Q: What does DFT-r2SCAN give for a (100)-oriented juangodoyite Na$_{2}$Cu(CO$_{3}$)$_{2}$ surface (NaO termination above O, from the bulk band edges)?
A: The electron affinity (EA) is 4.3 eV.

Task: estimate the DFT-HSE06 result for the (101) surface of Bi2Cu2O2TeSe (P4mm) (ending in Bi over O, from the bulk band edges).
Answer: electron affinity (EA) 3.4 eV

Q: What does DFT-HSE06 give for a (310)-oriented Mg$_{2}$CdSeS$_{2}$ surface (Cmc2$_{1}$) (MgCdSeS termination above MgS, from the bulk band edges)?
A: The electron affinity (EA) is 3.6 eV.

Q: What does r2SCAN+U give for a (10$\bar{1}$)-oriented Ni(VO)$_{2}$(PO$_{4}$)$_{2}$ surface (P2$_{1}$/c) (V termination above 2 O, from the bulk band edges)?
A: The electron affinity (EA) is 4.3 eV.

Task: estimate the r2SCAN+rVV10 result for the (011) face of UTe4Br5 (#2) (outermost layer Te, subsurface Te, Te (out of Te2Br), Te, Te, TeBr (out of Te2Br), TeBr, Te and 2 Br, from the bulk band edges).
Answer: electron affinity (EA) 4.1 eV

Task: estimate the DFT-r2SCAN result for a (010)-oriented wurtz-stannite Cu$_{2}$MnSiS$_{4}$ surface (2 S termination above 2 Cu, from the bulk band edges).
Answer: electron affinity (EA) 3.6 eV

Task: estimate the DFT-HSE06 result for a (100) slab of zavaritskite (BiOF) (BiOF termination above BiOF, from the bulk band edges).
Answer: electron affinity (EA) 1.6 eV

Q: What does DFT-HSE06 give for a (110)-oriented Sr$_{2}$TaMoO$_{6}$ surface (I4/m) (O termination above TaMoO$_{2}$, from the bulk band edges)?
A: The electron affinity (EA) is 2.0 eV.

Task: estimate the DFT-r2SCAN result for a (010)-oriented InNbO$_{4}$ surface (C2/m) (InNbO$_{4}$ termination above InNbO$_{4}$, from the bulk band edges).
Answer: electron affinity (EA) 3.0 eV

When PbSe (Fm-3m) is measured, the electron affinity is 4.2 eV.
Task: estimate the r2SCAN+rVV10 result for a (131)-oriented PbSe surface (Cmcm) (PbSe termination above PbSe, from the bulk band edges).
Answer: electron affinity (EA) 3.7 eV

Task: estimate the DFT-HSE06 result for a (310)-oriented K$_{2}$AuSb surface (Cmcm) (Sb termination above 2 K, from the bulk band edges).
Answer: electron affinity (EA) 1.6 eV

Q: What does DFT-HSE06 give for a (10$\bar{1}$1)-oriented SrIr$_{2}$P$_{2}$ surface (P3$_{2}$21) (a half layer of SrIr termination above P, from the bulk band edges)?
A: The electron affinity (EA) is 3.2 eV.

Task: estimate the DFT-HSE06 result for the (001) surface of α-Cu3V2O8 (P-1) (ending in O over O and Cu, from the bulk band edges).
Answer: electron affinity (EA) 4.4 eV

Task: estimate the DFT-HSE06 result for a (001)-oriented MnMoTeO$_{6}$ surface (P2$_{1}$2$_{1}$2) (2 O termination above Mo, from the bulk band edges).
Answer: electron affinity (EA) 4.6 eV

Q: What does DFT-r2SCAN give for the (02-27) surface of Ba3Sc4O9 (R-3) (ending in Ba (out of Ba3Sc4O7) over O, Ba2Sc4O7 (out of Ba3Sc4O7) and O, from the bulk band edges)?
A: The electron affinity (EA) is -0.3 eV.

Q: What does DFT-HSE06 give for a (001)-oriented Ga$_{2}$SiTe surface (I$\bar{4}$2d) (a half layer of Ga termination above SiTe, from the bulk band edges)?
A: The electron affinity (EA) is 3.5 eV.

Task: estimate the DFT-HSE06 result for a (100)-oriented TeSe$_{2}$ surface (C2/m) (Se termination above Te, from the bulk band edges).
Answer: electron affinity (EA) 4.1 eV

Q: What does r2SCAN+rVV10 give for a (101)-oriented C$_{11}$H$_{18}$CdO$_{10}$ surface (P$\bar{1}$) (H (out of H$_{3}$O) termination above H$_{2}$O (out of H$_{3}$O) and O, from the bulk band edges)?
A: The electron affinity (EA) is 1.5 eV.

Q: What does DFT-HSE06 give for a (100)-oriented NaH surface (Fm$\bar{3}$m) (NaH termination above NaH, from the bulk band edges)?
A: The electron affinity (EA) is 0.1 eV.

Task: estimate the DFT-r2SCAN result for a (10$\bar{1}$0) slab of Bi$_{3}$(TeO$_{6}$)(BO$_{3}$) (P6$_{3}$) (a half layer of O termination above a half layer of O and O, from the bulk band edges).
Answer: electron affinity (EA) 2.8 eV

Task: estimate the DFT-r2SCAN result for the (201) surface of Pr2Be2GeO7 (P-421m) (ending in half a plane of O over half a plane of O and O, from the bulk band edges) (remark: 4f levels left out).
Answer: electron affinity (EA) 1.3 eV

Task: estimate the DFT-r2SCAN result for the (0001) surface of Ca3Cu2Zn2As4 (P-3m1) (ending in Zn over As, from the bulk band edges).
Answer: electron affinity (EA) 3.5 eV

Task: estimate the r2SCAN+rVV10 result for a (100)-oriented CO$_{2}$ surface (P4$_{2}$/mnm) (O termination above C, from the bulk band edges).
Answer: electron affinity (EA) 2.1 eV

Experiment gives CdSe (wurtzite, P63mc) an electron affinity of 4.95 eV (300 K).
Task: estimate the r2SCAN+rVV10 result for the (10-10) surface of CdSe (P63mc) (ending in CdSe over Cd2Se2, from the bulk band edges).
Answer: electron affinity (EA) 5.0 eV

Task: estimate the DFT-HSE06 result for a (211)-oriented α-MnF$_{4}$ surface (F termination above F and 3 F, from the bulk band edges).
Answer: electron affinity (EA) 7.3 eV

Task: estimate the DFT-r2SCAN result for a (010)-oriented Sr$_{3}$Ga$_{4}$O$_{9}$ surface (P$\bar{1}$) (Sr termination above O, from the bulk band edges).
Answer: electron affinity (EA) 1.4 eV

Task: estimate the DFT-r2SCAN result for a (10$\bar{1}$0)-oriented Ba$_{5}$Ta$_{4}$O$_{15}$ surface (P$\bar{3}$m1) (a half layer of O termination above Ba$_{2}$TaO$_{2}$, from the bulk band edges).
Answer: electron affinity (EA) 2.0 eV

Q: What does DFT-r2SCAN give for a (11$\bar{2}$0)-oriented trigonal CsNO$_{3}$ surface (O termination above a half layer of O, Cs$_{2}$N$_{2}$O$_{2}$ (out of Cs$_{3}$N$_{3}$O$_{2}$), 2 O (out of 3 O) and O, from the bulk band edges)?
A: The electron affinity (EA) is 2.2 eV.

Task: estimate the DFT-r2SCAN result for a (100)-oriented SrCaTi$_{2}$O$_{6}$ surface (Pmc2$_{1}$) (CaO termination above O, from the bulk band edges).
Answer: electron affinity (EA) 1.7 eV

Task: estimate the DFT-HSE06 result for the (100) surface of KNaPrNbO5 (P4/nmm) (ending in 2 O over KNaPrNbO, from the bulk band edges) (remark: 4f levels left out).
Answer: electron affinity (EA) 0.3 eV

Q: What does DFT-HSE06 give for a (110)-oriented CuBe$_{2}$GaS$_{4}$ surface (I$\bar{4}$2m) (CuGaS$_{2}$ termination above Be$_{2}$S$_{2}$, from the bulk band edges)?
A: The electron affinity (EA) is 2.7 eV.

Q: What does r2SCAN+rVV10 give for a (001)-oriented MnF$_{5}$ surface (P2$_{1}$) (a half layer of F termination above F, Mn, a half layer of F and F, from the bulk band edges) (remark: The electron affinity lies outside the usual range, so it may be wrong)?
A: The electron affinity (EA) is 9.4 eV.